1. Mg2SrAs2 in P-3m1: r2SCAN+rVV10 shear modulus μ 40.7 GPa, elastic modulus (E) 97.3 GPa, Poisson's ratio ν 0.20, mass density 3.83 g cm⁻³, inverse volume compressibility 53.4 GPa, universal elastic anisotropy index 0.09
2. MnCoBi2O6 in C2/c: r2SCAN+U mean Bi Bader volume 17.2 Å3, mean Co Bader volume 8.9 Å3, mean Mn Bader volume 6.7 Å3, mean O Bader volume 11.5 Å3
3. VMnS4 in C2/m: r2SCAN+rVV10 absorptive part of the interband relative permittivity at 0.5 eV 29, absorptive part of the interband relative permittivity at 0.75 eV 17, absorptive part of the interband relative permittivity at 1 eV 9.4, absorptive part of the interband relative permittivity at 1.25 eV 9.8, absorptive part of the interband relative permittivity at 1.5 eV 11, absorptive part of the interband relative permittivity at 2 eV 12
4. C4H10N4O6 in P2_1/c: r2SCAN+rVV10 hole effective mass at 3 degrees from the crystallographic a direction 1.9 m0, hole effective mass along the b axis 30 m0, hole effective mass m_h* at 3° from the (001) normal 45 m0
5. RbAs4O6I in P6/mmm: r2SCAN+rVV10 valence-band separation E_v1 − E_v2 1.14 eV
6. Sn7MgBa2 in P-4m2: r2SCAN ρλ along the worst axis 49.7 ×10⁻¹⁶ Ω m²
7. Fe5TbP3 in Pnma: r2SCAN formation energy -0.63 eV per atom
8. Bi2Ir in C2/m: r2SCAN+rVV10 shear modulus μ 18.1 GPa, elastic modulus (E) 48.8 GPa, Poisson's ratio ν 0.35, mass density 13.1 g cm⁻³, inverse volume compressibility 48.0 GPa, universal elastic anisotropy index 3.8
9. CoBiSe in Pmn2_1: r2SCAN formation energy -0.14 eV per atom
10. AuSb2Xe2F12 in P-1: r2SCAN+rVV10 Néel temperature 1.6 K, mean-field ordering temperature 4.2 K, Curie–Weiss θ -4.2 K, magnon bandwidth 2.2 meV, largest spin-wave velocity 1.5 km/s
11. Zn6AgRh5 in Immm: r2SCAN bulk modulus K 179 GPa
12. Ga7Cu5Sc in Imm2: r2SCAN reflectivity for light of wavelength 450 nm 68 %, reflectivity for light of wavelength 550 nm 66 %, reflectivity for light of wavelength 633 nm 66 %, reflectivity for light of wavelength 650 nm 65 %
13. La4AsP2S in Imma: r2SCAN+rVV10 cell volume per atom 27.5 Å³ per atom
14. FeKCsBr4 in P-1: r2SCAN+U+rVV10 ⟨μ_spin(Fe)⟩ including induced moments 4 μ_B
15. RuMn in Pnma: r2SCAN formation energy -0.07 eV per atom
16. MnAl2O4 (manganese(II) aluminate) in Imma: r2SCAN+U cell volume per atom 9.9 Å³ per atom